DFT results

The (100) surface of HfPtNiZn (space group I-4m2) (4.0 Å film) was studied in HSE06 hybrid DFT, where its work function equals 4.17 eV. Within DFT-LDA, the (010) surface of CdSn5Se6 (space group C2/m) (18.8 Å film) is found to have a work function of 4.64 eV.